DFT results

formula; space group; method; remark; result
SrZn2In2; I4/mmm; r²SCAN; -; "interband ε2 (3 eV) 15; interband ε2 (5 eV) 3.7"
ZnGa4; Fmmm; r²SCAN; -; "electrons per atom (filled shells, Zn 3d) 10; band centre from the Fermi level (filled shells, Zn 3d) -7.79 eV; electrons per atom (filled shells, Ga 4s) 1.2; band centre from the Fermi level (filled shells, Ga 4s) -5.46 eV; electrons per atom (filled shells, Ga 4p) 1.9; band centre from the Fermi level (filled shells, Ga 4p) -4.41 eV"
Sc4Pd9Al24; P-1; r²SCAN; -; "nearest neighbours (Pd–Al) 2.45 Å; nearest neighbours (Sc–Al) 2.98 Å"
Sc3RhC4; C2/m; r²SCAN; -; "elastic constant (C11) 371 GPa; elastic constant (C12) 113 GPa; elastic constant (C13) 103 GPa; elastic constant (C22) 373 GPa; elastic constant (C23) 102 GPa; elastic constant (C33) 345 GPa"
YMgZr; Pmmn; r²SCAN; -; "mean Bader basin volume (Y) 22.3 Å³; mean Bader basin volume (Mg) 27.6 Å³; mean Bader basin volume (Zr) 29.4 Å³"
Y4MgAg5; P4/mmm; r²SCAN; -; "mean Bader basin volume (Y) 17.0 Å³; mean Bader basin volume (Mg) 7.4 Å³; mean Bader basin volume (Ag) 30.5 Å³"
PdSnS3; C2/m; r²SCAN+rVV10; -; elastic constant (C46) 0.2 GPa
ScCoAl; P-62m; r²SCAN; -; mean interband ε2 from 800 to 2500 nm 50
BaAgZnF7; P21/c; r²SCAN; -; "electrons per atom (filled shells, Ag 4d) 8.9; band centre from the valence band top (filled shells, Ag 4d) -3.60 eV; electrons per atom (filled shells, Ba 5p) 6.0; band centre from the valence band top (filled shells, Ba 5p) -9.30 eV; electrons per atom (filled shells, Zn 3d) 9.9; band centre from the valence band top (filled shells, Zn 3d) -3.02 eV"
C10H10Br2N2O3; P-1; r²SCAN+rVV10; -; volume 11 Å³ per atom
TlSrInTe3; Cmcm; r²SCAN+rVV10; -; formation energy -0.9 eV per atom
TiNbFe2; P4/mmm; r²SCAN; -; "unscreened plasma energy of free electrons 5.09 eV; lowest plasmon 15.76 eV; sunlight absorbed by an opaque piece 42 %; daylight through a 10 nm film 21 %; width of hyperbolic range 0.00 eV; mean interband ε2 from 800 to 2500 nm 31"
Sr4LaCo5O15; C2; r²SCAN+U; -; largest spin moment within a sphere 2.59 μB
Sc3Ir2Ga3; P-62m; r²SCAN; metallic, and in good metals electrons carry most of the heat; "bulk over shear modulus 3.22; longitudinal sound speed 4.20 km/s; transverse sound speed 1.97 km/s; mean sound speed 2.21 km/s; Debye temperature 252 K; minimum lattice thermal conductivity 0.66 W/(m K)"
Pt3In7; Im-3m; r²SCAN; -; "reflectance (450 nm) 57 %; reflectance (550 nm) 60 %; reflectance (633 nm) 58 %; reflectance (650 nm) 59 %"
TaV2Rh; P42/mmc; r²SCAN; -; formation energy -0.3 eV per atom